With r2SCAN, we obtain for a Fe3Pt2Pd(101) slab (space group P4/mmm, No. 123) (10.4 Å film) a work function of 4.44 eV.
Calculations on a neutral vacancy on the Se sublattice (next to 3 Hg and 1 Mg) in MgHgSe2 (space group Pmn21, No. 31) (32-atom cell) with r2SCAN+D4 yield a computed widest gap near the Fermi level of 1.458 eV and a computed gap between filled and empty levels of 1.458 eV.
Calculations on an In2AuCoSb2(11-20) slab (space group R-3m, No. 166) (8.9 Å film) with PBEsol yield a work function of 4.51 eV.
Calculations on a Ru2Al3(101) slab (space group I4/mmm, No. 139) (9.0 Å film) with r2SCAN yield a mean distance to the nearest neighbour of 2.501 Å, a distance between the film's outermost nuclei of 8.072 Å and a shortest distance between two atoms of 2.435 Å.
With HSE06, we obtain for a neutral vacancy on the Al sublattice (14-fold site) in V2Al3 (space group C2/m, No. 12) (30-atom cell) a density of states within about 0.4 eV of the Fermi level of 0.359 states/eV per atom.
Calculations on Cr substituting for Y in Y2C3N6 (space group P-1) (1 in 6) with SevenNet-l3i5 (machine-learned potential) yield a substitution energy of 5.59 eV.
With r2SCAN, we obtain for Ta3Nb2TiC6 (space group P1, No. 1) a lattice constant a of 3.147 Å, a lattice constant b of 5.447 Å and a lattice constant c of 8.323 Å.
Calculations on a neutral W vacancy in TaW2Mo5 (space group I4/mmm) (32-atom cell, from the pure elements) with r2SCAN yield a formation energy of 4.06 eV.
Calculations on Sr3MgIn2 (space group P4/mmm) with N12 (remark: doubtful) yield a density of states within about 0.2 eV of the Fermi level of 0.713 states/eV per atom.
With HSE06, we obtain for H incorporated on the O sublattice in La3BiO (space group R-3m, No. 166) (1 in 9) a density of states within about 0.4 eV of the Fermi level of 0.829 states/eV per atom.
With MACE-MPA-0 (machine-learned potential), we obtain for a neutral vacancy on the O sublattice (site 2 of 2) in LiCO2 (space group P21/c, No. 14) (32-atom cell, from the pure elements) a formation energy of 4.73 eV.
Calculations on a BaTaSe3(10-10) slab (space group P63/mmc, No. 194) (18.4 Å film) with MACE-MPA-0 (machine-learned potential) yield a surface energy of 0.15 J/m2.
Calculations on the (100) facet of cesium strontium chloride (CsSrCl3) (space group P4/mbm, No. 127) (7.8 Å film) with r2SCAN yield an ionization energy of 7.07 eV.
Calculations on a neutral Ir-on-Bi antisite in IrBiO4 (space group P-1) (36-atom cell, from the pure elements) with r2SCAN yield a formation energy of 3.03 eV.
Calculations on Sc4HfTiO10 (space group Amm2) with PBEsol yield a hole mass (harmonic mean over directions) of 1.461 m_e and an energy of mixing from Sc2TiO5 and Sc2HfO5 in the Cmcm structure of 1.859 meV/atom.
With PBEsol, we obtain for the (100) surface of CoPdSi (space group P4/nmm) (7.0 Å film) a surface energy of 2.25 J/m2.
With r2SCAN, we obtain for a Sc2InAlN4(110) slab (space group P4/mmm, No. 123) (8.9 Å film) a surface energy of 1.00 J/m2.
Calculations on Zr incorporated on the Mo sublattice (next to 3 Se and 3 Te) in Mo2Se3Te (space group P3m1, No. 156) (1 in 8) with LDA (remark: doubtful: it includes the strain energy of another functional's geometry) yield a substitution energy of -0.82 eV.
Calculations on a neutral vacancy on the Sb sublattice in NaBa3SbO6 (space group R-3c, No. 167) (44-atom cell) with PBEsol yield a net spin moment of the cell of 5 μB and a largest spin moment on one atom of 0.625 μB.
With r2SCAN, we obtain for a PtAg3(311) slab (space group Pm-3m, No. 221) (3.6 Å film) a mean distance to the nearest neighbour of 2.724 Å, a distance between the film's outermost nuclei of 2.625 Å and a shortest distance between two atoms of 2.703 Å.
With PBEsol, we obtain for a RbAgF2(10-10) slab (space group R-3m, No. 166) (7.1 Å film) a mean distance to the nearest neighbour of 2.201 Å, a distance between the film's outermost nuclei of 6.138 Å and a shortest distance between two atoms of 2.004 Å.
Calculations on Mn2FeCo5Ni12 (space group Pm) with PBEsol yield a net magnetic moment of 1.23 μB/atom.
Calculations on a MnFe3CoNi(110) slab (space group P4mm, No. 99) (3.5 Å film) with PBEsol+DMFT yield a largest lasting moment of a d shell in the paramagnet of 3.785 μB and a largest instantaneous moment of a d shell of 3.891 μB.
Calculations on Pd2AsSe (space group P21/c, No. 14) with r2SCAN+rVV10 (remark: doubtful: it includes the strain energy of another functional's geometry) yield a formation energy of -0.34 eV/atom.